compound  space group  theory  result
tetragonal Ca₂MgGa₇  P4̄m2  r2SCAN  plasma frequency 4.22 eV; rms Fermi velocity 8.30 ×10⁵ m/s; resistivity times mean free path 25.0 ×10⁻¹⁶ Ω m²; lowest plasma frequency 2.19 eV; highest plasma frequency 4.93 eV; resistivity times mean free path along best axis 18.9 ×10⁻¹⁶ Ω m²
monoclinic Na₃MnCr₂Se₆  C2/m  r2SCAN  net moment 0.83 μB/atom
tetragonal Cu₂MgSnTe₄  I4̄  HSE06  calculated least direct gap 0.80 eV; calculated band gap with spin-orbit coupling 0.50 eV; calculated least direct gap with spin-orbit coupling 0.56 eV
rhombohedral Y₃Ag₄InS₈  R3̄m  r²SCAN+rVV10  gap slope with pressure -6.2 meV/GPa; calculated gap slope with log volume 0.45 eV; hydrostatic bulk modulus 73.8 GPa
Ra2CoMoO6  Fm-3m  r²SCAN+U  field gradient Vzz (Mo) -0.079 ×10²¹ V/m²; field gradient's asymmetry (Mo) 0.76; quadrupole coupling size (Mo) 0.042 MHz; highest NQR line (Mo) 0.012 MHz; field gradient Vzz (O) 3.59 ×10²¹ V/m²; field gradient's asymmetry (O) 0.08
cubic ScIrZn₄  F4̄3m  r²SCAN shifted to the HSE06 gap  direct absorption at 589 nm 35 per μm; efficiency of an ideal solar cell 0.5 μm thick by direct absorption 30.3 %
tetragonal Ti₃Ni₄Bi₄  I4̄2m  r²SCAN + spin-orbit coupling  valence spin splitting 29 meV; valence spin splitting coefficient α 0.42 eV Å; conduction spin splitting 0.00 meV
triclinic C₁₀H₈N₂O₇P₂Sn₃  P1̄  r²SCAN+rVV10  elastic constant (C45) -0.5 GPa; elastic constant (C46) -1.1 GPa; elastic constant (C56) -1.1 GPa